First-principles data

ferroelectric o-phase (Pca21) Hf0.5Zr0.5O2 (111) layer between two grounded Ru (0001) contacts, 6 cation planes thick, ordered alloy, hcp Ru strained to fit the film, abrupt single-domain model, polarization counted from cubic fluorite, with 1/2 O removed and 1/2 F added for each outermost cation at its top interface / TASK on r²SCAN+rVV10 geometries (remark: not checked against measurements; such voltages were far off in lab checks, mostly with the wrong sign) / V_built-in (top-electrode minus bottom-electrode electron barrier, zero electric displacement): -0.17 V